{"compound": "CH3NC(CH3)(O)NCH2/Co(0001)", "method": "rev-vdW-DF2", "shortest C–Co bond length between adsorbate and surface [Å]": 2.08, "shortest H–Co bond length between adsorbate and surface [Å]": 1.83, "shortest N–Co bond length between adsorbate and surface [Å]": 1.96, "shortest O–Co bond length between adsorbate and surface [Å]": 1.89, "d(C–H) in the adsorbate [Å]": 1.14, "longest intra-adsorbate C-N bond length [Å]": 1.55}